Simulation summary

| compound | symmetry | theory | Fermi-level density of states [per eV per atom] |
|---|---|---|---|
| FePd8Au3 intermetallic | P-1, no. 2 | DFT-r2SCAN | 0.57 |